Simulation summary

W3ReS4Se4 (Pmm2, #25) by TM -> density of electronic states g(E) within roughly 0.4 eV on either side of the Fermi level 0.221 states/eV per atom, spin polarisation in the vicinity of the Fermi level 5.60 %, maximum spin magnetic moment on a single atom 0.267 μ_B